First-principles data

Q: What does HISS give for the V<sub>As</sub>-C<sub>As</sub> associate in zinc-blende GaAs (spin state with total moment 1 μB for defect charge +1 and 0 μB for defect charge 0) (remark: one charge is never the lowest (negative U); from an extrapolated curve; such values missed their lab check)?
A: The structural relaxation energy of the q = +1 state from the atomic positions of the q = 0 state is 0.90 eV.

Task: estimate the DFT (r2SCAN) result for a vacancy of Be in wurtzite BeO [P63mc] (net spin 1 μB at charge -1 and 0 μB at charge -2) (remark: such values missed their lab check).
Answer: structural relaxation energy of the q = -1 state from the atomic positions of the q = -2 state 0.65 eV, mean number of phonons emitted (Huang–Rhys factor) on relaxing in charge state -1 from the charge -2 geometry 5.6, effective phonon energy at charge -1, -1/-2 configuration coordinate 98 meV, structural relaxation energy of the q = -2 state from the atomic positions of the q = -1 state 0.69 eV, mean number of phonons emitted (Huang–Rhys factor) on relaxing in charge state -2 from the charge -1 geometry 5.8 and effective phonon energy at charge -2, -1/-2 configuration coordinate 105 meV